Simulation summary

DFT (LDA) predicts that a 2D form of WS2 has an E_vac − E_CBM of 3.66 eV.
DFT-PBE predicts that Li2SrTaNbO7 (space group #107) (1 + 1 superlattice) has a calculated VBM–CBM gap of 1.62 eV.
rVV10 gives SnGeSeS (space group #6) a directionally averaged hole effective mass (harmonic mean) of 0.421 m_0.
rev-vdW-DF2 predicts that SnPtSe2S2 (space group #8) (1 + 1 superlattice) has a mean bond length at the Se site for 3-fold coordination of 2.613 Å and a mean bond length at the S site for 3-fold coordination of 2.523 Å.
DFT-PBEsol gives CaBrCl (space group #18) (2 + 2 superlattice) a conduction-band effective mass of 0.86 m_0.
rev-vdW-DF2 predicts that a 2D form of PbCl2 (two layers, parallel, Cl over Pb) has an ionisation energy of 7.46 eV.
DFT (r2SCAN) predicts that BaSrW2O6 (space group P4/mmm) (remark: doubtful: it includes the strain energy of another functional's geometry) has a formation energy of -2.57 eV atom⁻¹.
DFT (r2SCAN) predicts that PdNiGeSi (space group #25) has a crystallographic density D_x of 8.103 g/cm3, an average nearest-neighbor distance ⟨d_NN⟩ of 2.371 Å, a lattice parameter a of 3.284 Å, a b lattice parameter of 3.347 Å, a c-axis lattice parameter of 4.956 Å and a mean bond length at the Pd site for 12-fold coordination of 2.756 Å.
DFT-PBEsol predicts that ordered Mo0.5W0.5N (space group #156) (4 + 4 superlattice) has a V/N of 9.9 Å³ per atom.
PET-OMAD-S (machine-learned potential) gives ordered Hf0.5Zr0.5N (space group #187) a V/N of 11.5 Å³ per atom.
optB88-vdW gives a 2D form of SnBiSbTe4 (remark: doubtful: it includes the strain energy of another functional's geometry) a formation energy of -0.17 eV atom⁻¹.
rVV10 predicts that W2Ta2S3Te3Se2 (space group #156) has a V/N of 22.9 Å³ per atom.
PW91 gives ZrC (space group #194) a DOS near E_F (about ±0.4 eV) of 0.179 states/eV per atom.
DFT (LDA) gives a 2D form of InGaSSe (two layers, parallel, S over Se) (remark: doubtful) an ionisation energy of 5.57 eV.
DFT-PBEsol predicts that Th2P2SeS (space group #99) (1 + 1 superlattice) has a formation energy of -1.55 eV atom⁻¹.
revPBE+D3(BJ) predicts that a 2D form of BiSbSe2Te (two layers, turned 180°, Se over Te) has a calculated VBM–CBM gap of 0.68 eV.